Computed values

Crystal & Space group & Method & Result & observed \\
\hline
trigonal Se & P3121 & hybrid DFT (HSE06) & electronic permittivity 9.25; refractive index 3.04; birefringence 0.740; reflectance below the gap 0.255; electronic polarisability 4.70 Å³ per formula unit & electronic permittivity 8 (in the basal plane, 298 K, crystalline), refractive index 2.79 (trigonal, single crystal, at 1060 nm, in the basal plane, 296 K), size of the birefringence 1.04 (trigonal) \\
Ba3SrRu2O9 & C2/c & r2SCAN and HSE06 & electronic permittivity 4.45; ionic permittivity 18.7; refractive index 2.11; birefringence 0.095; reflectance below the gap 0.127; electronic polarisability 29.8 Å³ per formula unit & - \\